DFT results

Calculations on O solute at the Σ5(310)[001] STGB in bcc Mo (most stable interstitial site, one solute atom per 0.78 nm²) with r²SCAN (remark: this method missed its lab check) yield an E_seg relative to an interstitial site in bulk Mo (negative if bound) of -2.18 eV.